Simulation summary

With transition-state theory on rev-vdW-DF2//r2SCAN+rVV10, we obtain for the reaction Hf(NMe2)4 → Hf(NMe2)3* + NMe2* (Hf(NMe2)4 = tetrakis(dimethylamido)hafnium) on Ru(0001) surface with a full monolayer of hydrogen adsorbed at fcc sites (1.01 nm² surface unit cell, gas-phase pressure of 10 Pa) (remark: this method missed its lab check on sticking probabilities; another reaction may be faster; from a constrained structure, not a true saddle; with estimated vibrations) a log10 of the rate constant of the reaction from the adsorbed state in s⁻¹ (250 °C) of 7.1. Calculations on the reaction O-H* + Hf(NMe2)4 → O-Hf(NMe2)3* + HNMe2 (Hf(NMe2)4 = tetrakis(dimethylamido)hafnium) at a full inhibitor layer of isopropanol (bound by iPrOH + OH* → C3H7O* + H2O; 5.0 per nm²) on amorphous HfO2 film surface with an areal OH density of 6.7/nm² (1.19 nm² surface unit cell, gas-phase pressure of 10 Pa) with transition-state theory on rev-vdW-DF2//r2SCAN+rVV10 (remark: not checked against measurements; from a constrained structure, not a true saddle; one patch of a glass that a learned potential made; with estimated vibrations) yield a log10 of the rate constant of the reaction from the adsorbed state in s⁻¹ (250 °C) of -32.2. With transition-state theory on optB88-vdW//r2SCAN+rVV10, we obtain for the reaction O-H* + AlH3(NMe3) → O-AlH2(NMe3)* + H2 (AlH3(NMe3) = trihydrido(trimethylamine)aluminium) at a full inhibitor layer of (dimethylamino)trimethylsilane (bound by SiMe3(NMe2) + H* → SiC3H9* + C2H7N; 0.7 per nm²) on methylated amorphous SiO2 (a model of SiOCH), with 2.8 Si-CH3 and 1.4 OH per nm² (1.45 nm² cell, gas at 10 Pa) (remark: not checked against measurements; one patch of a glass that a learned potential made; the slab may have a lower form; with estimated vibrations) a log10 of the rate constant of the reaction from the adsorbed state in s⁻¹ (250 °C) of -2.2. With transition-state theory on rev-vdW-DF2//r2SCAN+rVV10, we obtain for the reaction [C8H17O3P]H* + Hf(NMe2)4 → [C8H17O3P]Hf(NMe2)3* + HNMe2 (Hf(NMe2)4 = tetrakis(dimethylamido)hafnium) at a full inhibitor layer of octylphosphonic acid (bound by OctPO3H2 → PC8H18O3* + ½ H2; 5.4 per nm²) on clean Cu(111) surface (1.48 nm² surface unit cell, gas-phase pressure of 10 Pa) (remark: not checked against measurements; from a constrained structure, not a true saddle; with estimated vibrations) a log10 of the rate constant of the reaction from the adsorbed state in s⁻¹ (250 °C) of -84.0.